Calculated properties

NiPd3Cu2In2 (#69), (010) surface, spin-restricted by r2SCAN meta-GGA => γ_surf 1.45 J/m2
BiCuBr4 (#88), (110) surface by r2SCAN meta-GGA => γ_surf 0.12 J/m2
Na2Sr4(O2)5 (#2), (001) surface by r2SCAN meta-GGA => γ_surf 0.36 J/m2
Zr3N2Cl2 (#194), (0001) surface by r2SCAN meta-GGA => γ_surf 0.01 J/m2
Y5Ag2Sb (#140), (001) surface by r2SCAN+rVV10 => γ_surf 1.10 J/m2
InGa2S4 (#44), (010) surface by r2SCAN+rVV10 (remark: perhaps lowered by a distortion) => γ_surf 0.60 J/m2
VRu5Ir2 (Amm2), (001) surface by r2SCAN meta-GGA => γ_surf 3.03 J/m2
Sm3Os4Ge13 (Pm-3n), (211) surface by r2SCAN meta-GGA => γ_surf 1.33 J/m2
LuPtAs (#187), (11-22) surface by r2SCAN meta-GGA => γ_surf 1.02 J/m2
AcCuSb2 (#139), (103) surface by r2SCAN+rVV10 => γ_surf 0.95 J/m2
GeS2 (#24), (011) surface by r2SCAN+rVV10 (remark: may be polar) => γ_surf 0.43 J/m2
body-centered tetragonal In, (101) surface by r2SCAN meta-GGA => γ_surf 0.35 J/m2 [measured: In (I4/mmm): mean surface energy = 0.674 J/m² (high temperature, near melting point)]
TiNi2Pt (P4/mmm), (221) surface, no spin by r2SCAN meta-GGA => γ_surf 2.44 J/m2
VCoP (#62), (210) surface by r2SCAN meta-GGA => γ_surf 2.06 J/m2
SrSc4InON2 (Cmcm), (010) surface by r2SCAN meta-GGA => γ_surf 0.36 J/m2
PbTi3O7 (#15), (20-1) surface by r2SCAN meta-GGA => γ_surf 0.84 J/m2
Bi2O3 (#18), (110) surface by r2SCAN meta-GGA => γ_surf 0.42 J/m2
Be2SiS2Br4 (#43), (111) surface by r2SCAN meta-GGA => γ_surf 0.17 J/m2
Ni6IrZn3Al2 (#1), (-221) surface, spin-restricted by r2SCAN meta-GGA => γ_surf 1.87 J/m2
Li3Al3SiTe4Se4 (P2), (101) surface by r2SCAN+rVV10 => γ_surf 0.57 J/m2
CrAl2C2 (#5), (10-1) surface by r2SCAN meta-GGA => γ_surf 1.86 J/m2
LiB2 (#191), (11-23) surface by r2SCAN meta-GGA => γ_surf 0.38 J/m2
Ni3P (#62), (110) surface, spin-restricted by r2SCAN+rVV10 => γ_surf 2.04 J/m2
Cd3TeSe2 (I-4m2), (110) surface by r2SCAN+rVV10 => γ_surf 0.50 J/m2